Computed values

HfNb2C2 (space group Immm, no. 71), Se as a dilute alloying solute by r2SCAN → heat of solution of Se on C's site 1.26 eV, heat of solution of Se on C's site at saturation 3.73 eV, change of volume by one atom of Se on C's site 13.8 Å³
TiNb2C2 (space group C2/c, no. 15), Se as a dilute alloying solute by r2SCAN → heat of solution of Se on C's site 1.41 eV, heat of solution of Se on C's site at saturation 3.47 eV, change of volume by one atom of Se on C's site 12.3 Å³
ZrTa5C6 (space group C2/m, no. 12), Se as a dilute alloying solute by r2SCAN → heat of solution of Se on C's site 2.61 eV, heat of solution of Se on C's site at saturation 4.10 eV, change of volume by one atom of Se on C's site 14.6 Å³
HfAl4C4 (space group P-3m1), dilute Se solute by r2SCAN → heat of solution of Se on C's site -0.49 eV, heat of solution of Se on C's site at saturation 1.02 eV, change of volume by one atom of Se on C's site 13.0 Å³
TiNb2C3 (space group C2/m, no. 12), Se as a dilute alloying solute by r2SCAN → heat of solution of Se on C's site 2.20 eV, heat of solution of Se on C's site at saturation 3.23 eV, change of volume by one atom of Se on C's site 14.3 Å³
Hf4AlC2 (space group Cmcm), dilute Se solute by r2SCAN → heat of solution of Se on C's site -1.66 eV, heat of solution of Se on C's site at saturation 1.13 eV, change of volume by one atom of Se on C's site 14.6 Å³
TiNb3C4 (space group Cmmm, no. 65), Se as a dilute alloying solute by r2SCAN → heat of solution of Se on C's site 2.09 eV, heat of solution of Se on C's site at saturation 3.10 eV, change of volume by one atom of Se on C's site 13.9 Å³